Simulation summary

Crystal & Space group & Case & Theory & Remark & Result \\
\hline
bimolecular oxidative-addition reaction between PtCl2(CO)2(g) and CH3OH(g) producing PtH(CH3O)Cl2(CO)2(g) & - & - & ωB97X-D3(BJ) & - & Pt Hirshfeld charge (product) 0.50 e \\
antipolar o-HfO2 (Pbca) with Ce substituted at 6.25% of the cation sites & - & lattice-matched to the polar phase's (111) plane under -3% biaxial strain, own minimum-energy orientation, cation disorder from a single Hf30Ce2O64 SQS & r2SCAN meta-GGA & not checked against measurements & shortest pseudocubic lattice parameter 4.990 angstrom; intermediate pseudocubic lattice parameter 5.036 angstrom; length of the longest pseudocubic cell edge 5.191 angstrom \\
gas-phase dissociation P(iPr)Cl2⁻ → PCl2⁻ + iPr & - & - & ωB97M-V//ωB97X-D3(BJ) & not checked against measurements & dissociation energy at 0 K 2.11 eV \\
S-doped InAs (F-43m, 6.6×10²⁰ cm⁻³, 3.7% of As sites substituted) & - & periodic dopant array, charge state q = 0, cell fixed to the undoped r2SCAN+rVV10 lattice, no SOC & r2SCAN meta-GGA & the same calculation in HSE06 missed its lab check & computed energy gap change of the dopant-free host with an equal number of excess electrons in a homogeneous neutralizing background -0.009 eV \\
Al & Fm-3m, No. 225 & substitutional Ru-Ru pair on Al sites, 4.03 Å pair in a 108-site cell, parent sites 3.99 Å apart, 4 host atoms common to both first shells & RPBE on rescaled r²SCAN geometries & the same calculation in r2SCAN missed its lab check on indium's pairs in Cu and Ag; takes r2SCAN's k-mesh correction, which is too large for this functional; the interaction reaches far, so further shells and periodic images may matter; may not be converged with the k-mesh & pair binding energy (positive when binding is favorable) 0.117 eV \\
Ba-doped polar orthorhombic ZrO2 (Pca2₁) with Ba on 3.12% of cation sites and charge-compensating vacancies on 1.56% of O sites & - & ε_biax = +2%, (111) film, one Zr31BaO63 SQS, monodomain, axes: 1 long, 3 along P (P = 0 in fluorite) & r2SCAN meta-GGA & not checked against measurements & d33,f along the film normal -1.91 pm/V \\
CH2CH* + O* → C2H2* + OH* on Mo(111) & - & - & RPBE//rev-vdW-DF2 & not checked against measurements & reaction energy with each species adsorbed separately -0.14 eV \\
reaction CpNi(C3H5)(g) + AlH(CH3)2(g) → CpNiH(g) + Al(CH2CHCH2)(CH3)2(g) & - & - & CCSD(T)//ωB97X-D3(BJ) & not checked against measurements; a large T1 diagnostic & ΔrH(298 K) 151.3 kJ/mol \\